Calculated properties

[r2SCAN] CuO₁₂P₂Rb₂V₂ (space group P2₁/c): slope of E_g versus pressure = 6.9 meV/GPa, calculated ∂E_g/∂(ln V) = -0.27 eV, calculated change in the smallest direct energy gap per unit volumetric strain = 0.08 eV, d ln μ/d ln V of the magnetic moment μ = -0.01, bulk modulus B = 39.6 GPa
[r2SCAN] GaBF4 (space group Pnma): slope of E_g versus pressure = -74.1 meV/GPa, calculated ∂E_g/∂(ln V) = 0.88 eV, calculated change in the smallest direct energy gap per unit volumetric strain = -0.01 eV, bulk modulus B = 11.9 GPa
[r2SCAN] GaN₅Sr₆ (space group P6₃/mcm): slope of E_g versus pressure = -23.4 meV/GPa, calculated ∂E_g/∂(ln V) = 1.56 eV, calculated change in the smallest direct energy gap per unit volumetric strain = 1.56 eV, bulk modulus B = 66.7 GPa
[r²SCAN+rVV10] BaMgSnAs2 (space group Cmc21): slope of E_g versus pressure = -2.3 meV/GPa, calculated ∂E_g/∂(ln V) = 0.09 eV, calculated change in the smallest direct energy gap per unit volumetric strain = -1.27 eV, bulk modulus B = 37.9 GPa
[r2SCAN] LuNaP₂S₆ (space group P-1): slope of E_g versus pressure = -9.0 meV/GPa, calculated ∂E_g/∂(ln V) = 0.24 eV, calculated change in the smallest direct energy gap per unit volumetric strain = 0.28 eV, bulk modulus B = 26.2 GPa
[r²SCAN+rVV10] C₁₅H₁₂ClN₃O (space group P-1): slope of E_g versus pressure = -75.1 meV/GPa, calculated ∂E_g/∂(ln V) = 0.94 eV, calculated change in the smallest direct energy gap per unit volumetric strain = 0.95 eV, bulk modulus B = 12.5 GPa
[r2SCAN] O₆ScSr₂Ta (space group Fm-3m): slope of E_g versus pressure = 12.5 meV/GPa, calculated ∂E_g/∂(ln V) = -2.11 eV, calculated change in the smallest direct energy gap per unit volumetric strain = -2.11 eV, bulk modulus B = 169 GPa
[r²SCAN+rVV10] Zr3Sn2S8 (space group C2/m): slope of E_g versus pressure = -67.4 meV/GPa, calculated ∂E_g/∂(ln V) = 3.37 eV, bulk modulus B = 50.0 GPa
[r²SCAN+rVV10] C₂₂H₁₈Cl₂N₂Pd (space group P-1): slope of E_g versus pressure = -38.3 meV/GPa, calculated ∂E_g/∂(ln V) = 0.38 eV, calculated change in the smallest direct energy gap per unit volumetric strain = 0.35 eV, bulk modulus B = 9.8 GPa
[r2SCAN] F₆InTl₃ (space group Fm-3m): slope of E_g versus pressure = -118 meV/GPa, calculated ∂E_g/∂(ln V) = 4.85 eV, calculated change in the smallest direct energy gap per unit volumetric strain = 5.11 eV, bulk modulus B = 41.1 GPa
[r²SCAN+rVV10] AlBrCl₄Sb₂Te₂ (space group C2/c): slope of E_g versus pressure = 19.7 meV/GPa, calculated ∂E_g/∂(ln V) = -0.45 eV, calculated change in the smallest direct energy gap per unit volumetric strain = -0.44 eV, bulk modulus B = 22.7 GPa
[r²SCAN+U] Cr₂O₅Ti (space group Cmcm): slope of E_g versus pressure = 10.4 meV/GPa, calculated ∂E_g/∂(ln V) = -1.96 eV, calculated change in the smallest direct energy gap per unit volumetric strain = -1.96 eV, d ln μ/d ln V of the magnetic moment μ = 0.17, bulk modulus B = 189 GPa